hexagonal hafnium(0001)/cubic aluminum(111) stack
functional: r²SCAN+rVV10
work of separation: 3.36 J/m²
shortest distance across: 2.72 Å
contact potential: 0.512 eV

hexagonal molybdenum ditelluride (0001)/cubic lead selenide (100) stack, coincidence cell 2
functional: r²SCAN+rVV10
work of separation: 0.403 J/m²
shortest distance across: 3.78 Å
interface dipole: 0.0321 eV

orthorhombic Cu2HgSiSe4(110)/cubic holmium nitride (100) stack
functional: r²SCAN+rVV10
work of separation: 0.622 J/m²
shortest distance across: 2.15 Å
interface dipole: 1.07 eV

monoclinic tantalum triselenide (001)/rhombohedral KLaTe2(10-14) stack
functional: r²SCAN+rVV10
remark: this method failed a lab check: work of separation
work of separation: 0.389 J/m²

cubic TaIr3(100)/cubic tantalum nitride (100) stack
functional: r²SCAN+rVV10
work of separation: 4.34 J/m²
shortest distance across: 2.40 Å
contact potential: 1.95 eV

tetragonal hafnium silicate (110)/cubic barium selenide (100) stack
functional: r²SCAN+rVV10
work of separation: 0.524 J/m²
shortest distance across: 2.69 Å
interface dipole: 1.42 eV

rhombohedral Te4O9(0001)/trigonal hafnium disulfide (0001) stack
functional: r²SCAN+rVV10
work of separation: 0.273 J/m²
shortest distance across: 3.23 Å
interface dipole: 0.0195 eV

cubic potassium magnesium fluoride (110)/tetragonal silver aluminum sulfide (101) stack
functional: r²SCAN+rVV10
work of separation: 1.14 J/m²
shortest distance across: 1.79 Å
interface dipole: -1.56 eV

R-3 TiNb3O6(11-20) on R-3m NaHF2(01-12)
functional: r²SCAN+rVV10
work of separation: 0.868 J/m²
shortest distance across: 1.04 Å
interface dipole: 1.14 eV

P4/mmm MnAl(101) on C2/m Al2O3(100), fit 2
functional: r²SCAN+rVV10
remark: this method failed a lab check: work of separation
work of separation: 0.546 J/m²

tetragonal zinc thiogallate (100)/orthorhombic tantalum(V) nitride (110) stack
functional: r²SCAN+rVV10
work of separation: 0.692 J/m²
shortest distance across: 1.97 Å
interface dipole: 1.69 eV

cubic lead sulfide (100)/monoclinic TlAsS2(001) stack
functional: r²SCAN+rVV10
work of separation: 0.456 J/m²
shortest distance across: 3.11 Å
interface dipole: 0.197 eV

cubic iridium triarsenide (100)/cubic magnesium oxide (100) stack
functional: r²SCAN+rVV10
work of separation: 0.373 J/m²
shortest distance across: 3.00 Å
interface dipole: 0.518 eV

cubic LaMg3(110)/orthorhombic yttrium orthoaluminate (001) stack
functional: r²SCAN+rVV10
remark: this method failed a lab check: work of separation
work of separation: 1.82 J/m²

I4/mmm BaO2(001) on P63mc GaN(10-10), fit 2
functional: r²SCAN+rVV10
work of separation: 0.724 J/m²
shortest distance across: 2.05 Å
interface dipole: -1.40 eV

cubic calcium oxide (100)/cubic beryllium selenide (110) stack, coincidence cell 2
functional: r²SCAN+rVV10
work of separation: 0.273 J/m²
shortest distance across: 3.17 Å
interface dipole: -0.0864 eV